First-principles data

At the DFT-r2SCAN level, Si: the Si(001) surface with 1 B, 2 Cl and 2 H added, structure a23942 shows an energy from the start of -0.06 eV.